Simulation summary

## GeAs2STe3, two-dimensional structure
DFT (LDA) results
mean 2D Young's modulus: 110.8 N/m

## ordered CdS0.5Se0.5, two-dimensional structure
PET-OMAD-S (machine-learned potential) results
mean 2D Young's modulus: 61.81 N/m

## GeSb2SeTe3, two-dimensional structure
DFT (LDA) results
mean 2D Young's modulus: 98.67 N/m

## GeTe (germanium monotelluride), two-dimensional structure
DFT-PBE results
mean 2D Young's modulus: 33.21 N/m

## InBiPF, sheet
MACE-MPA-0 (machine-learned potential) results
mean 2D Young's modulus: 36.69 N/m

## BAs (boron arsenide), two-dimensional structure
DFT-PBEsol results
mean 2D Young's modulus: 118.7 N/m

## WSeTe, two-dimensional structure
DFT-PBE results
mean 2D Young's modulus: 99.68 N/m

## ZrS2 (zirconium(IV) sulfide), two-dimensional structure
DFT-PBEsol results
mean 2D Young's modulus: 75.01 N/m